Calculated properties

* a-SiOₓ (x = 1.5, Si₄₄O₆₆ model), reaction Si-O + HCl → Si-Cl + H-O of one molecule with one Si-O bond, one representative reaction site, 1.63 Å bond, target Si linked to 3 O and 1 Si, leaving-group O linked to 2 Si at 146° to that bond: r2SCAN+rVV10 (remark: this method missed its lab check on reaction energies; the glass is a bond-switching model; the attacked bond doesn't fully break) change in Gibbs free energy on reaction at 1 bar per gaseous species and 25 °C 1.67 eV, change in Gibbs free energy on reaction at 1 bar per gaseous species and 400 °C 2.25 eV, change in Gibbs free energy on reaction at 1 bar per gaseous species and 900 °C 3.00 eV
* Ru(10-10) with 9.8 O per nm² on its terrace, etch step *RuO + *O → RuO2(g) (the Ru is an adatom, and takes O from the terrace), 0.92 nm² cell: RPBE//r2SCAN+rVV10 (remark: not checked against measurements; a structure isn't fully relaxed; another form of the site takes a further ligand with no barrier; its electronic state is in doubt; r2SCAN+rVV10's magnetism here may be an artefact; the open-shell product is less sure) highest overall barrier between any state and a later state, with the desorption step counted 1.08 eV
* gas-phase dissociative ionization e⁻ + SeCl(OSiMe3) → SeCl + OSiMe3⁺ (rearranged) + 2 e⁻: PBE0-D3(BJ)//ωB97X-D3(BJ) (remark: not checked against measurements) Eth (thermochemical, 0 K) 8.80 eV
* hexagonal La2O3 in P-3m1, Al on La's site next to interstitial O, charge +1, spin 1/2, about C1 symmetry, nucleus: La with 8 O at 2.31 to 2.97 Å, 2.97 Å from the atom with the most spin: hybrid DFT (HSE06) net unpaired spin inside the atomic Voronoi polyhedron -0.003 electrons, Np↑ − Np↓ in the atom's PAW sphere -0.001 electrons, d-projected spin magnetization within the atom's PAW sphere -0.002 electrons
* the reaction Ru(Me-amd)2(CO)2* → Ru(CH3NC(CH3)NCH2)(Me-amd)(CO)2* + H* on Ru/Si-terminated CsCl-type RuSi(110), Me-amd: N,N'-dimethylacetamidinate: harmonic transition-state theory on r2SCAN+rVV10//rev-vdW-DF2 (remark: the same calculation in rev-vdW-DF2 missed its lab check on barriers; the barrier may be too low, as DFT didn't follow the whole path) base-10 logarithm of the forward reaction rate constant in s⁻¹ at 200 °C 2.5, base-10 logarithm of the forward reaction rate constant in s⁻¹ at 300 °C 4.1, base-10 logarithm of the forward reaction rate constant in s⁻¹ at 400 °C 5.2, common logarithm of the rate constant of the back reaction in s⁻¹ per site, at 300 °C and unit coverages -8.0, log10 of the reaction probability per gas-surface collision at 300 °C -5.3
* ordered Hf₀.₅Zr₀.₅O₂ in Pc, #7, C-C pair (C_O–C_O), polar orthorhombic phase, Hf and Zr in alternate (001) planes, charge -1, spin 1/2, on the O site with 2 Hf and 2 Zr at a mean 2.19 Å and the O site with 2 Hf and 2 Zr at a mean 2.19 Å, about C1 symmetry, nucleus: C with 1 C at 1.46 Å, 2 Zr at 2.19 to 2.21 Å and 2 Hf at 2.33 to 2.56 Å, part of the defect and with the most spin: r2SCAN on HSE06 geometries (remark: this charge is never the stable one) net unpaired spin inside the atomic Voronoi polyhedron 0.400 electrons
* SiO₂/Si₀.₇₅Ge₀.₂₅(001) strained to Si, O atom (bonded to 2 Si at 1.62 to 1.63 Å with an angle of 147°; 2.3 Å from the defect's centre; 4.5 Å into the amorphous SiO2 from the interface) at an O vacancy (charge 0; 5.6 Å into the amorphous SiO2 from the interface) in a stack: HSE06 ΔSCF (remark: atoms' shifts narrowly missed their lab check; one small model of the interface; the alloy is an ordered stand-in) O 1s BE shift (reference: mean peak position inside the amorphous SiO₂, defect absent) -0.31 eV
* ferroelectric orthorhombic HfO₂, W atom occupying a Hf lattice site, total magnetic moment 1 μB for q = -5 and 0 μB for q = -6: DFT (r2SCAN) (remark: one charge is never the lowest (negative U); the same atoms are lower as another defect; an unsure charge correction; one charge would lose its carrier to a band; such values missed their lab check) reorganisation energy λ for q = -5, starting at the q = -6 equilibrium geometry 1.10 eV, mean number of phonons emitted (Huang–Rhys factor) on relaxing in charge state -5 from the charge -6 geometry 53, effective mode energy in charge state -5, one-dimensional -5/-6 configuration coordinate 16 meV, reorganisation energy λ for q = -6, starting at the q = -5 equilibrium geometry 0.94 eV, mean number of phonons emitted (Huang–Rhys factor) on relaxing in charge state -6 from the charge -5 geometry 31, effective mode energy in charge state -6, one-dimensional -5/-6 configuration coordinate 23 meV
* oxygen vacancy with incorporated hydrogen near the interface between amorphous La₂O₃ and the amorphous SiO₂ beneath it, 0.5 angstroms inside the La₂O₃ (amorphous) from interface 1: HISS (remark: one site in one model; includes a wider rearrangement of the stack; the same calculation in HSE06 missed its lab check) trap energy ET − EV for the +1/-1 transition, with respect to the a-La₂O₃ valence band 4.21 eV
* amorphous Ga-Zn oxide (Ga:Zn = 2:1), O atom (bonded to 2 Ga and 1 Zn; to 2 Ga and 2 Zn without the defect; 3.75 Å from the defect) at an O vacancy holding one H (charge -1; as H on metal; the missing O was bonded to 2 Ga and 1 Zn; nearest metals Ga at 1.7 Å, Zn at 2.0 Å, Ga at 2.5 Å, Zn at 3.0 Å and Ga at 3.1 Å): DFT (r2SCAN) (remark: not checked against measurements; a learned potential made the glass; metals trap two of the electrons; without the cell's charged background, about 0.2 eV higher per unit of positive charge; with the core hole its sign may differ) initial-state O 1s core-level binding energy shift relative to the O average in the defect-free film -0.56 eV, initial-state contribution to the O 1s binding energy shift, referenced to the same atom with no defect present -0.17 eV
* Cl2 adsorbed on Ge(100)-(2×1), with one OH and one H on each dimer, and every OH on the same side of the row, coverage 0.78 per nm², intact: r2SCAN+rVV10 (remark: at best metastable, as a reacted form is lower in r2SCAN+rVV10) slab deformation energy 0.07 eV, molecular deformation energy on adsorption 0.04 eV, E_int between the deformed adsorbate and surface -0.59 eV, E_ads,nl (nonlocal dispersion part of the adsorption energy) -0.16 eV, change in zero-point energy upon adsorption 0.02 eV, highest adsorbate harmonic frequency 434 cm⁻¹
* the reaction cyclo[CCH(O)CHCHCH]* → cyclo[C(O)CCHCHCH]* + H* on Cu(111): harmonic transition-state theory on r2SCAN+rVV10//rev-vdW-DF2 (remark: the same calculation in rev-vdW-DF2 missed its lab check on barriers) base-10 logarithm of the forward reaction rate constant in s⁻¹ at 200 °C 10.3, base-10 logarithm of the forward reaction rate constant in s⁻¹ at 300 °C 10.8, base-10 logarithm of the forward reaction rate constant in s⁻¹ at 400 °C 11.2, common logarithm of the rate constant of the back reaction in s⁻¹ per site, at 300 °C and unit coverages 5.8
* HfF₄(100) surface, reaction Hf(dmae)2* + 2 F* → Hf vacancy + HfF2(dmae)2(g) (dmae = 2-dimethylaminoethoxide) at a top Hf atom (originally bonded to 6 F), A = 1.52 nm² per surface cell: rev-vdW-DF2//r2SCAN+rVV10 (remark: not checked against measurements; a state may be metastable) energy change on desorption of the etch product 3.30 eV
* rutile (TiO₂), interstitial Mn: hybrid DFT (HSE06) (remark: a lower state may be missing; less sure for a partly filled d or f shell; a charge may not be stable; the host's gap is unsure; this method missed its lab check) transition level ε(2+/1+) measured down from the CBM 0.18 eV
* alpha-cristobalite SiO₂ (101) surface, single silanol coverage 4.9 /nm², reaction O-SiH2Me* + O3 → O-SiH2(OOOMe)* (oxidant's insertion; following O-H* + SiH3Me → O-SiH2Me* + H2; the grafted Si is bonded to one O of the surface), lateral cell area of 1.63 nm²: transition-state theory on r2SCAN+rVV10 (remark: not checked against measurements; a lower path may exist; one determinant describes ozone poorly) log10 k_ads→TS (k in s⁻¹) at 300 °C 5.3, log10 k_ads→TS (k in s⁻¹) at 400 °C 6.3
* the reaction AlCl3F* → AlCl3* + F* on Al-terminated D023-ZrAl3(110): r2SCAN+rVV10//rev-vdW-DF2 (remark: the same calculation in rev-vdW-DF2 missed its lab check) forward barrier Ea,fwd, referenced to the adsorbed reactant 0.20 eV